Compound	Symmetry	Method	Remark	Highest Γ-point phonon frequency [cm⁻¹]
rhombohedral RbInO2	R-3m	SevenNet-0 (machine-learned potential)	without LO-TO splitting	434
rhombohedral TiAlH6	R-3	r²SCAN	doubtful: it relaxed to a cell whose proportions differ from the given one's by over 8%; without LO-TO splitting	1917